Relaxed structures from a DFT study of these cases:
- an O vacancy with added 2 F near the interface of La-doped HfO2/SiO2 on Si(001)
- an O vacancy near the interface of La-doped HfO2/SiO2 on Si(001)

They can include metastable forms and reference structures, such as a clean host or a free molecule. Learned potentials proposed many of the starting structures, and made any amorphous part.

A periodic cell (F2H4Hf29La4O127Si122), relaxed in r2SCAN:
288
Lattice="10.8885 0 0 0 10.8885 0 -0.2157 0.2866 38.3443" pbc="T T T"
Si 7.34 1.512 0.15
Si 6.437 6.622 0.324
Si 3.557 9.485 0.28
Si 9.242 3.984 0.464
Si 4.304 4.365 0.489
Si 1.64 7.022 0.458
Si 9.935 10.044 0.497
Si 0.678 0.966 0.598
Si 5.526 2.644 1.492
Si 5.323 8.342 1.515
Si 8.013 5.523 1.708
Si 10.877 8.223 1.652
Si 2.501 0.052 1.76
Si 8.249 0.108 1.799
Si 10.758 2.794 1.807
Si 2.78 5.532 1.842
Si 4.035 1.432 2.929
Si 6.724 4.073 3.038
Si 9.446 6.893 2.988
Si 6.731 9.613 2.957
Si 1.319 4.158 3.07
Si 4.087 6.994 3.096
Si 9.447 1.503 3.243
Si 1.26 9.551 3.162
Si 5.368 0.078 4.343
Si 2.703 2.785 4.378
Si 5.404 5.521 4.387
Si 10.813 5.539 4.381
Si 8.089 8.252 4.356
Si 10.823 0.075 4.494
Si 8.055 2.837 4.522
Si 2.673 8.248 4.487
Si 4.019 4.178 5.749
Si 1.344 1.439 5.792
Si 6.689 1.425 5.79
Si 9.475 4.203 5.796
Si 1.284 6.871 5.787
Si 6.777 6.873 5.757
Si 4.045 9.634 5.784
Si 9.429 9.594 5.777
Si 8.083 0.069 7.129
Si 5.354 2.818 7.137
Si 10.841 2.819 7.124
Si 2.654 5.51 7.13
Si 5.404 8.244 7.115
Si 10.818 8.256 7.133
Si 2.694 0.087 7.164
Si 8.129 5.552 7.164
Si 9.458 1.443 8.468
Si 4.018 1.467 8.529
Si 1.305 4.164 8.505
Si 6.745 4.168 8.49
Si 4.029 6.884 8.474
Si 9.482 6.915 8.522
Si 1.309 9.607 8.501
Si 6.746 9.607 8.503
Si -0.037 0.123 9.836
Si 8.079 2.775 9.847
Si 5.41 0.11 9.857
Si 2.639 2.806 9.883
Si -0.034 5.548 9.855
Si 5.387 5.533 9.851
Si 2.676 8.23 9.857
Si 8.111 8.268 9.87
Si 9.478 4.145 11.134
Si 4.024 4.159 11.208
Si 6.752 6.892 11.218
Si 4.048 9.631 11.177
Si 9.479 9.672 11.178
Si 1.289 1.462 11.274
Si 6.719 1.456 11.292
Si 1.339 6.866 11.257
Si 8.115 5.447 12.492
Si -0.04 8.318 12.502
Si 8.159 0.119 12.605
Si 10.782 2.866 12.597
Si 2.7 5.454 12.631
Si 5.405 8.303 12.553
Si 2.72 10.974 12.57
Si 5.289 2.81 12.657
Si 9.505 6.855 13.729
Si 6.728 4.176 13.932
Si 4.072 6.907 13.891
Si 6.798 9.637 13.942
Si 1.325 9.657 13.899
Si 9.444 1.536 14.015
Si 3.921 1.445 14.111
Si 1.314 4.089 14.052
Si 0.331 0.499 15.115
Si 0.236 5.874 15.11
Si 7.975 7.943 15.087
Si 5.667 5.822 15.221
Si 2.502 8.064 15.171
Si 5.648 0.316 15.275
Si 1.989 2.214 15.423
Si 7.795 2.641 15.36
O 1.357 6.972 15.601
O 6.834 6.914 15.669
O 6.716 1.464 15.769
O 8.948 8.403 16.325
H 5.068 5.258 16.457
O 10.42 5.436 16.512
H -0.065 10.931 16.466
O 3.204 8.578 16.566
O 5.1 10.456 16.624
O 8.226 3.393 16.749
O 1.99 2.421 17.091
Si 3.821 9.834 17.369
O 2.673 10.915 17.584
Si 8.988 8.354 17.927
Si 10.543 5.651 18.09
Si 8.162 4.006 18.246
Si 1.973 1.304 18.307
O 7.276 5.365 18.334
O 9.528 9.78 18.403
O 9.942 7.13 18.526
O 7.504 8.042 18.465
O 1.18 5.621 18.624
O 0.475 0.802 18.741
O 9.657 4.455 18.724
O 4.309 9.332 18.847
O 5.245 6.839 18.955
Si 6.858 6.706 19.143
O 7.521 2.904 19.216
Si 10.375 10.637 19.485
O 2.727 1.748 19.652
Si 4.315 7.923 19.684
O 5.822 0.911 19.823
O 2.814 7.33 19.846
O 3.45 4.81 19.856
Si 2.193 5.825 19.857
Si 6.582 2.228 20.337
O 0.348 9.455 20.262
O 9.435 0.512 20.514
O 7.264 6.739 20.697
O 5.482 3.384 20.784
O 5.026 8.473 21.042
O 2.781 10.215 20.979
Hf 4.832 10.618 21.045
Si 4.23 4.314 21.192
O 1.322 5.552 21.224
O 0.745 2.888 21.414
F 9.409 4.977 21.536
La 9.939 7.21 21.522
Si 1.368 9.648 21.54
Hf 2.176 1.513 21.611
O 7.456 1.987 21.678
O 8.542 9.085 21.674
O 3.007 3.663 22.114
O 4.895 5.472 22.094
Hf 8.425 0.18 22.188
Si 1.329 4.175 22.158
O 4.105 1.122 22.293
Hf 6.81 8.224 22.3
O 6.368 10.344 22.274
O 1.27 8.319 22.377
O 0.897 10.99 22.351
La 7.412 4.395 22.645
O 7.886 6.746 23.112
O 0.783 4.374 23.615
O 9.597 0.419 23.707
O 2.05 1.796 23.833
O 2.653 6.584 23.813
O 10.239 7.458 23.753
O 5.315 8.031 23.834
O 5.609 2.705 24.039
F 9.156 3.597 23.956
Hf 4.543 6.255 23.953
O 7.559 9.09 24.277
Hf 4.003 1.613 24.35
O 6.276 5.181 24.522
Hf 1.189 7.741 24.472
Hf 0.499 0.692 24.579
O 1.39 9.788 24.939
Hf 8.652 7.483 24.96
O 4.287 10.654 24.997
Hf 10.601 4.251 25.339
Hf 5.924 9.537 25.374
O 8.959 5.556 25.619
O 0.642 6.051 25.581
O 10.44 2.092 25.752
Hf 5.934 3.694 25.823
O 4.21 5.65 25.889
O 4.231 2.573 26.227
O 9.8 8.503 26.245
O 2.259 7.823 26.31
O 7.584 2.82 26.368
O 1.979 0.821 26.555
O 4.717 8.556 26.623
Hf 2.776 9.759 26.588
O 6.704 10.736 26.732
O 1.478 3.912 26.752
Hf 2.282 5.807 26.753
O 7.339 7.484 26.782
Hf 9.125 1.949 27.364
O 9.815 4.043 27.449
O 6.364 5.008 27.409
Hf 5.353 6.778 27.395
Hf 8.331 5.485 27.557
O 9.646 10.884 27.736
Hf 3.142 1.914 27.828
Hf 8.948 8.833 27.985
O 4.043 10.823 27.959
O 3.75 5.887 28.304
O 1.058 6.062 28.391
O 1.659 9.536 28.383
Hf 6.125 0.317 28.58
Hf 0.612 3.996 28.732
O 9.207 6.854 28.687
O 10.687 2.095 28.793
O 7.576 1.769 28.947
O 4.98 2.079 29.063
O 2.457 3.346 29.134
O 7.405 9.612 29.134
Hf 0.284 11.027 29.192
O 5.742 7.196 29.316
O 8.074 4.622 29.439
O 2.212 0.876 29.541
O 10.294 9.147 29.503
Hf 1.105 7.681 29.663
O 3.171 7.985 29.753
Hf 3.202 9.993 29.963
Hf 6.707 3.287 30.13
O 5.206 10.184 30.176
Hf 4.08 6.142 30.252
O 5.1 4.419 30.495
O -0.058 4.602 30.618
Hf 6.426 8.597 30.663
O 2.122 5.829 30.837
Hf 9.069 5.863 30.835
O 8.044 7.552 30.941
O 10.682 7.12 31.014
La 3.567 2.32 31.125
O -0.112 0.506 31.198
O 1.476 9.208 31.17
O 6.097 1.998 31.645
O 1.173 2.88 31.751
Si 1.31 4.666 31.758
O 5.031 7.432 31.757
O 3.295 10.88 31.849
O 7.838 4.256 31.857
La 9.724 8.936 31.985
Si 0.039 1.779 32.197
O 9.43 2.334 32.309
O 2.954 4.32 32.467
O 7.216 9.568 32.478
O 9.257 6.524 32.949
Si 8.464 3.375 33.076
O 0.643 5.186 33.131
Hf 2.241 9.684 33.05
Si 6.005 1.957 33.268
Si 4.575 7.43 33.33
O 3.044 7.921 33.388
O 4.793 3.029 33.603
O 0.512 1.323 33.704
Si 3.941 4.442 33.745
O 5.736 0.452 33.801
O 4.759 5.857 33.761
O 7.356 2.542 33.912
Si 10.146 5.579 33.877
O 0.261 9.716 33.866
Si 6.439 9.851 33.882
O 5.457 8.558 34.108
O 9.305 4.211 34.153
O 3.03 10.652 34.605
Si 0.022 11.07 34.776
O 3.159 4.422 35.128
O 7.358 9.886 35.233
O 9.4 0.525 35.259
O 10.534 6.169 35.324
Si 2.6 0.389 36.002
O 2.728 2.005 36.033
O 0.978 10.979 36.082
Si 8.221 10.817 36.239
Si 2.481 3.569 36.303
O 0.932 4.045 36.383
Si 0.092 5.409 36.672
O 7.24 0.987 37.031
O 3.467 10.629 37.225
H 6.867 7.429 37.436
O 9.024 9.962 37.37
O 9.672 5.017 37.52
O 0.961 6.485 37.487
H 0.813 1.803 37.627
O 3.204 3.957 37.675
O 8.021 3.128 38.204
O 5.109 5.774 38.195
O 2.418 8.477 38.234

A periodic cell (F2H4Hf29La4O127Si122), relaxed in r2SCAN:
288
Lattice="10.8885 0 0 0 10.8885 0 -0.2157 0.2866 38.3443" pbc="T T T"
Si 7.345 1.509 0.129
Si 6.415 6.62 0.314
Si 3.553 9.492 0.281
Si 1.634 7.028 0.444
Si 9.243 3.984 0.452
Si 4.289 4.362 0.503
Si 9.94 10.05 0.494
Si 0.675 0.977 0.592
Si 5.525 2.644 1.487
Si 5.312 8.344 1.514
Si 10.873 8.226 1.647
Si 8.005 5.528 1.69
Si 2.494 0.06 1.757
Si 8.242 0.109 1.787
Si 10.748 2.799 1.807
Si 2.766 5.542 1.843
Si 4.025 1.442 2.926
Si 6.716 4.082 3.028
Si 9.431 6.902 2.98
Si 6.718 9.622 2.951
Si 1.303 4.169 3.07
Si 4.071 7.005 3.096
Si 9.431 1.509 3.237
Si 1.248 9.56 3.157
Si 5.353 0.088 4.34
Si 2.689 2.795 4.375
Si 5.391 5.529 4.38
Si 10.795 5.55 4.379
Si 8.075 8.262 4.351
Si 10.806 0.083 4.489
Si 8.041 2.847 4.516
Si 2.658 8.26 4.486
Si 4.003 4.191 5.746
Si 6.672 1.439 5.787
Si 1.325 1.45 5.788
Si 9.454 4.214 5.794
Si 1.265 6.885 5.784
Si 6.759 6.884 5.753
Si 4.026 9.646 5.782
Si 9.412 9.607 5.776
Si 8.065 0.085 7.127
Si 5.336 2.832 7.136
Si 10.82 2.83 7.121
Si 2.636 5.524 7.126
Si 5.383 8.256 7.111
Si 10.798 8.268 7.133
Si 2.672 0.099 7.163
Si 8.107 5.563 7.163
Si 3.995 1.482 8.524
Si 9.435 1.461 8.472
Si 1.281 4.18 8.497
Si 6.721 4.185 8.495
Si 4.006 6.9 8.474
Si 9.46 6.928 8.52
Si 1.285 9.621 8.505
Si 6.722 9.623 8.496
Si 10.822 0.137 9.842
Si 5.386 0.126 9.851
Si 2.612 2.821 9.874
Si 8.057 2.797 9.855
Si -0.056 5.561 9.853
Si 5.36 5.552 9.857
Si 2.652 8.243 9.861
Si 8.085 8.283 9.861
Si 9.454 4.171 11.147
Si 3.986 4.176 11.204
Si 6.729 6.918 11.22
Si 4.025 9.649 11.174
Si 9.441 9.685 11.178
Si 1.264 1.485 11.27
Si 6.688 1.475 11.292
Si 1.311 6.876 11.261
Si 8.093 5.484 12.505
Si 10.81 8.328 12.496
Si 2.695 0.108 12.56
Si 8.118 0.13 12.609
Si 5.25 2.831 12.648
Si 10.758 2.883 12.604
Si 2.665 5.46 12.643
Si 5.382 8.327 12.556
Si 9.477 6.89 13.765
Si 6.688 4.202 13.915
Si 4.049 6.921 13.88
Si 1.289 9.675 13.868
Si 9.413 1.545 14.006
Si 6.753 9.668 13.968
Si 3.886 1.467 14.108
Si 1.275 4.099 14.084
Si 0.292 0.497 15.11
Si 0.205 5.897 15.143
Si 7.954 7.999 15.122
Si 2.469 8.089 15.131
Si 5.651 5.854 15.223
Si 5.599 0.357 15.304
Si 7.762 2.668 15.326
Si 1.955 2.206 15.441
O 1.339 6.994 15.589
O 6.825 6.937 15.671
O 6.683 1.504 15.779
O 8.894 8.512 16.376
H 10.78 10.898 16.449
H 5.053 5.294 16.461
O 3.169 8.631 16.501
O 10.406 5.502 16.567
O 8.233 3.478 16.67
O 5.011 10.546 16.66
O 1.981 2.376 17.113
Si 3.773 9.824 17.398
O 2.593 10.85 17.725
Si 8.867 8.408 17.98
Si 10.463 5.705 18.148
Si 8.099 4.007 18.193
Si 1.869 1.276 18.339
O 7.21 5.353 18.353
O 7.36 8.033 18.403
O 9.832 7.179 18.573
O 9.365 9.796 18.612
O 0.322 0.853 18.674
O 9.576 4.477 18.74
O 1.077 5.698 18.749
O 4.311 9.188 18.781
O 7.433 2.804 19.027
O 5.191 6.727 19.146
Si 6.82 6.699 19.181
Si 10.293 10.742 19.566
O 2.546 1.727 19.729
O 5.579 0.927 19.774
Si 4.29 7.909 19.777
Si 2.035 5.876 20.039
O 2.79 7.313 20.036
O 3.188 4.766 20.098
Si 6.412 2.25 20.157
O 0.357 9.619 20.324
O 5.463 3.535 20.566
O 9.442 0.651 20.654
O 7.404 6.814 20.675
O 5.148 8.51 21.041
O 2.935 9.939 20.962
O 0.593 3.106 21.228
Hf 4.821 10.629 21.179
Si 4.231 4.327 21.265
O 0.998 5.734 21.327
O 7.218 1.987 21.513
F 9.553 4.89 21.499
La 9.916 7.579 21.491
Si 1.462 9.794 21.557
Hf 2.148 1.947 21.678
O 8.438 9.288 21.733
Si 0.185 4.43 21.964
O 4.974 5.509 22.091
O 1.132 0.305 22.327
Hf 8.391 0.429 22.332
O 3.351 3.503 22.336
O 3.967 1.047 22.354
Hf 6.824 8.24 22.351
O 1.131 8.527 22.456
O 6.294 10.41 22.595
La 7.288 4.224 22.735
O 7.883 6.705 23.085
F 8.676 2.473 23.36
O 0.06 4.308 23.521
O 2.64 6.697 23.712
O 10.247 7.339 23.726
O 9.753 11.042 23.716
O 5.269 8.066 23.798
Hf 4.504 6.294 23.921
O 1.958 2.008 23.972
O 5.71 2.695 24.083
Hf 3.957 1.764 24.276
O 7.566 8.96 24.381
Hf 1.165 7.78 24.468
Hf 0.527 0.698 24.61
O 6.264 5.184 24.559
Hf 8.657 7.338 24.947
O 1.427 9.806 24.968
O 4.144 10.799 24.999
Hf 5.875 9.714 25.167
Hf 10.729 4.209 25.509
O 0.775 5.983 25.512
O 8.995 5.361 25.554
O 10.377 2.102 25.724
Hf 5.925 3.706 25.882
O 4.206 5.716 25.866
O 4.193 2.63 26.223
O 9.875 8.342 26.225
O 2.304 7.834 26.314
O 7.644 2.985 26.486
O 4.844 8.638 26.509
Hf 2.81 9.784 26.565
O 6.648 10.882 26.579
O 1.879 0.797 26.701
O 1.538 3.904 26.799
Hf 2.337 5.839 26.796
O 7.458 7.294 26.827
Hf 5.41 6.843 27.349
Hf 9.154 1.923 27.416
O 9.898 4.027 27.512
O 6.297 5.008 27.453
Hf 8.303 5.365 27.538
O 9.683 10.842 27.698
Hf 3.155 1.911 27.837
O 4.064 10.831 27.946
Hf 9.02 8.699 27.965
O 3.807 5.934 28.293
O 1.098 6.056 28.416
O 1.734 9.496 28.407
Hf 6.154 0.292 28.485
O 9.253 6.723 28.688
O -0.159 2.072 28.789
Hf 0.661 3.992 28.806
O 7.614 1.702 28.938
O 5.036 2.072 29.04
O 7.407 9.54 28.965
Hf 0.343 10.987 29.129
O 2.509 3.336 29.156
O 5.778 7.211 29.283
O 8.071 4.556 29.426
O 10.352 9.093 29.462
O 2.257 0.865 29.57
Hf 1.164 7.673 29.695
O 3.222 7.975 29.827
Hf 3.258 9.989 29.966
Hf 6.703 3.232 30.115
O 5.269 10.185 30.132
Hf 4.147 6.132 30.24
O 5.116 4.388 30.511
Hf 6.482 8.603 30.615
O -0.043 4.594 30.651
O 2.192 5.755 30.847
Hf 9.09 5.848 30.797
O 8.117 7.582 30.875
O -0.159 7.095 31.017
O -0.095 0.479 31.141
La 3.594 2.301 31.146
O 1.494 9.201 31.192
O 6.113 1.969 31.645
O 1.192 2.856 31.726
O 5.133 7.409 31.734
O 7.856 4.237 31.837
Si 1.352 4.638 31.795
O 3.36 10.844 31.855
La 9.785 8.918 31.98
Si 0.057 1.742 32.152
O 9.452 2.308 32.272
O 7.262 9.562 32.449
O 2.953 4.254 32.539
O 9.264 6.502 32.915
Si 8.493 3.353 33.045
O 0.673 5.191 33.146
Hf 2.295 9.657 33.057
Si 6.041 1.931 33.27
Si 4.649 7.405 33.299
O 3.117 7.897 33.349
O 4.836 3.003 33.618
O 0.535 1.283 33.657
O 4.812 5.829 33.722
O 5.772 0.424 33.796
Si 3.99 4.418 33.771
O 7.4 2.512 33.895
Si 10.153 5.571 33.858
O 0.307 9.683 33.874
Si 6.49 9.831 33.861
O 9.337 4.187 34.122
O 5.521 8.529 34.09
O 3.062 10.644 34.61
Si 0.052 11.052 34.758
O 9.432 0.515 35.237
O 3.267 4.437 35.188
O 7.404 9.869 35.213
O 10.509 6.174 35.309
Si 2.622 0.397 35.998
O 2.747 2.015 36.012
O 1.001 10.99 36.07
Si 8.251 10.814 36.221
Si 2.504 3.576 36.307
O 0.958 4.07 36.323
Si 0.099 5.415 36.649
O 7.264 0.986 37.007
O 3.478 10.645 37.232
H 6.834 7.428 37.421
O 9.047 9.965 37.36
O 9.695 4.997 37.508
O 0.96 6.496 37.466
H 0.805 1.816 37.618
O 3.16 3.934 37.72
O 8.019 3.131 38.19
O 5.084 5.77 38.19
O 2.409 8.49 38.225

A periodic cell (F2H4Hf29La4O127Si122), relaxed in r2SCAN:
288
Lattice="10.8885 0 0 0 10.8885 0 -0.2157 0.2866 38.3443" pbc="T T T"
Si 7.352 1.496 0.135
Si 6.428 6.602 0.323
Si 3.553 9.475 0.299
Si 1.642 7.007 0.45
Si 9.252 3.97 0.461
Si 4.298 4.347 0.504
Si 9.957 10.038 0.491
Si 0.695 0.957 0.608
Si 5.525 2.618 1.485
Si 5.316 8.321 1.52
Si 10.875 8.202 1.645
Si 8.011 5.505 1.7
Si 2.497 0.03 1.784
Si 8.249 0.083 1.783
Si 10.754 2.776 1.814
Si 2.773 5.517 1.847
Si 4.034 1.412 2.933
Si 6.719 4.05 3.028
Si 9.439 6.873 2.984
Si 6.728 9.593 2.952
Si 1.312 4.14 3.073
Si 4.078 6.975 3.1
Si 9.435 1.478 3.237
Si 1.247 9.523 3.167
Si 5.359 0.051 4.343
Si 2.691 2.76 4.377
Si 5.392 5.492 4.38
Si 10.799 5.514 4.381
Si 8.078 8.226 4.353
Si 10.804 0.046 4.493
Si 8.04 2.809 4.516
Si 2.658 8.221 4.491
Si 4.005 4.151 5.747
Si 1.326 1.41 5.786
Si 6.675 1.398 5.789
Si 9.456 4.173 5.792
Si 1.268 6.843 5.788
Si 6.761 6.842 5.751
Si 4.029 9.606 5.783
Si 9.412 9.566 5.777
Si 5.333 2.785 7.134
Si 10.816 2.781 7.118
Si 2.635 5.477 7.126
Si 5.381 8.206 7.11
Si 10.796 8.224 7.132
Si 8.062 10.924 7.127
Si 2.67 0.054 7.161
Si 8.106 5.516 7.16
Si 3.992 1.434 8.522
Si 9.435 1.405 8.469
Si 1.277 4.129 8.492
Si 6.72 4.133 8.49
Si 4.006 6.847 8.474
Si 9.457 6.88 8.516
Si 1.284 9.573 8.502
Si 6.72 9.57 8.493
Si 10.819 0.079 9.843
Si 8.048 2.733 9.845
Si 10.824 5.506 9.844
Si 5.379 10.955 9.843
Si 2.603 2.77 9.87
Si 5.359 5.492 9.854
Si 2.645 8.188 9.855
Si 8.08 8.228 9.86
Si 9.445 4.107 11.126
Si 3.981 4.116 11.201
Si 1.303 6.82 11.25
Si 6.727 6.855 11.216
Si 4.02 9.589 11.167
Si 9.438 9.623 11.181
Si 1.258 1.429 11.268
Si 6.682 1.407 11.283
Si 8.085 5.405 12.489
Si 5.375 8.262 12.547
Si 10.798 8.252 12.5
Si 5.233 2.747 12.637
Si 10.742 2.827 12.59
Si 2.658 5.412 12.628
Si 2.688 10.933 12.551
Si 8.111 10.956 12.606
Si 9.475 6.788 13.762
Si 6.666 4.122 13.886
Si 4.035 6.871 13.879
Si 1.279 9.614 13.855
Si 9.395 1.494 14
Si 6.753 9.586 13.958
Si 3.882 1.381 14.115
Si 1.27 4.046 14.051
Si 0.281 0.44 15.082
Si 7.924 7.878 15.09
Si 2.466 8.051 15.14
Si 0.223 5.827 15.157
Si 5.615 5.757 15.198
Si 5.601 0.257 15.31
Si 7.726 2.603 15.318
Si 1.937 2.155 15.394
O 1.344 6.946 15.575
O 6.787 6.835 15.657
O 6.671 1.418 15.772
H 5.017 5.183 16.431
O 8.871 8.327 16.351
H 10.783 10.839 16.423
O 3.123 8.595 16.54
O 10.511 5.412 16.607
O 8.137 3.438 16.662
O 5.063 10.411 16.677
O 1.916 2.367 17.057
Si 3.77 9.784 17.409
O 2.681 10.907 17.698
Si 8.852 8.266 17.951
Si 8.079 3.929 18.203
Si 10.467 5.581 18.194
Si 1.859 1.283 18.296
O 7.187 5.271 18.419
O 7.35 7.94 18.44
O 9.375 9.696 18.446
O 0.351 0.737 18.625
O 9.804 7.053 18.578
O 9.58 4.326 18.672
O 1.013 5.558 18.938
O 4.222 9.168 18.856
O 7.478 2.723 19.067
O 5.105 6.685 19.059
Si 6.734 6.622 19.19
Si 10.253 10.628 19.439
O 2.485 1.846 19.663
Si 4.189 7.798 19.771
O 5.65 0.984 19.888
O 2.704 7.211 20.072
O 3.185 4.669 20.246
Si 1.995 5.741 20.204
Si 6.532 2.269 20.289
O 0.23 9.5 20.284
O 9.335 0.56 20.443
O 5.605 3.579 20.65
O 7.15 6.774 20.734
O 2.689 10.24 20.811
Hf 4.732 10.535 21.01
O 4.932 8.416 21.089
F 9.221 5.109 21.164
Si 4.281 4.208 21.358
La 9.894 7.346 21.492
Si 1.312 9.772 21.5
Hf 2.195 1.686 21.642
O 7.415 2.054 21.636
O 0.704 3.007 21.641
O 1.022 5.613 21.551
O 8.474 9.132 21.632
Hf 8.323 0.229 22.114
O 4.886 5.454 22.186
O 6.319 10.338 22.236
O 0.894 0.237 22.323
O 3.511 3.198 22.342
Hf 6.762 8.245 22.288
O 3.988 0.792 22.404
O 1.207 8.49 22.409
Si 0.521 4.32 22.493
La 7.501 4.475 22.688
O 7.894 6.785 23.107
O 10.086 4.367 23.428
O 9.501 0.546 23.61
F 1.568 4.362 23.746
O 10.22 7.541 23.741
O 2.677 6.861 23.825
O 5.334 8.093 23.849
O 1.995 1.826 23.969
Hf 4.513 6.339 23.966
O 5.785 2.681 24.072
Hf 4.028 1.777 24.206
O 7.554 9.144 24.29
Hf 0.393 0.772 24.495
O 6.278 5.223 24.539
Hf 1.147 7.928 24.478
Hf 8.633 7.532 24.952
O 1.356 9.961 25.004
O 4.219 10.829 25.069
Hf 5.88 9.688 25.311
Hf 10.65 4.372 25.49
O 0.707 6.129 25.478
O 8.951 5.563 25.604
O 10.407 2.238 25.657
Hf 5.959 3.731 25.83
O 4.201 5.757 25.893
O 4.196 2.655 26.184
O 9.855 8.522 26.206
O 7.669 2.948 26.346
O 2.236 7.963 26.334
O 4.766 8.644 26.585
Hf 2.804 9.881 26.608
O 6.733 10.81 26.696
O 1.491 4.059 26.763
Hf 2.308 5.957 26.758
O 7.402 7.481 26.802
O 1.806 0.818 27.009
Hf 9.164 2.031 27.384
O 6.353 5.058 27.415
Hf 5.397 6.863 27.377
O 9.867 4.151 27.471
Hf 8.323 5.554 27.573
O 9.72 10.971 27.636
Hf 3.252 1.976 27.879
Hf 9.041 8.875 27.97
O 4.138 10.897 27.958
O 3.776 6.013 28.305
O 1.093 6.163 28.396
O 1.84 9.531 28.468
Hf 6.199 0.356 28.561
O 9.252 6.915 28.674
O -0.136 2.2 28.751
Hf 0.695 4.085 28.764
O 7.655 1.828 28.914
Hf 0.468 0.234 28.974
O 5.079 2.138 29.069
O 2.536 3.417 29.131
O 7.492 9.659 29.102
O 5.817 7.244 29.299
O 8.1 4.695 29.444
O 10.444 9.235 29.399
O 2.36 0.949 29.638
Hf 1.221 7.746 29.709
O 3.283 8.032 29.9
Hf 3.299 10.048 30.035
Hf 6.772 3.326 30.145
O 5.304 10.239 30.178
Hf 4.168 6.18 30.257
O 5.165 4.446 30.509
O -0.008 4.671 30.642
Hf 6.506 8.639 30.658
O 2.203 5.828 30.827
Hf 9.133 5.929 30.851
O 8.15 7.648 30.923
O -0.001 0.56 31.042
O -0.149 7.208 31.005
La 3.645 2.355 31.175
O 1.533 9.235 31.238
O 6.156 2.021 31.652
O 1.232 2.93 31.736
O 7.91 4.247 31.841
Si 1.385 4.703 31.779
O 5.176 7.415 31.769
La 9.836 9.098 31.873
O 3.399 10.878 31.921
Si 0.11 1.78 32.103
O 9.48 2.29 32.237
O 3.023 4.342 32.505
O 7.28 9.622 32.459
O 9.29 6.477 32.914
Si 8.554 3.348 33.036
O 0.741 5.263 33.145
Hf 2.323 9.665 33.094
Si 6.08 1.973 33.279
Si 4.684 7.43 33.331
O 3.147 7.901 33.373
O 0.567 1.298 33.615
O 4.872 3.048 33.624
O 5.801 0.474 33.816
Si 4.022 4.463 33.777
O 4.86 5.863 33.784
O 7.447 2.544 33.901
Si 10.205 5.576 33.856
O 0.315 9.711 33.861
Si 6.512 9.875 33.871
O 9.443 4.155 34.096
O 5.542 8.575 34.104
O 3.103 10.629 34.652
Si 0.069 11.088 34.734
O 9.452 0.555 35.224
O 3.249 4.446 35.167
O 7.433 9.893 35.216
O 10.521 6.167 35.32
Si 2.637 0.405 36.016
O 2.779 2.021 36.011
O 1.011 11.024 36.051
Si 8.284 10.837 36.215
Si 2.513 3.579 36.297
O 0.961 4.05 36.326
Si 0.105 5.397 36.655
O 7.284 0.989 37.009
O 9.087 9.981 37.343
O 3.468 10.654 37.268
H 6.852 7.412 37.433
O 9.702 4.982 37.516
O 0.974 6.472 37.474
H 0.851 1.793 37.642
O 3.173 3.944 37.706
O 8.022 3.122 38.205
O 5.1 5.752 38.198
O 2.415 8.471 38.231
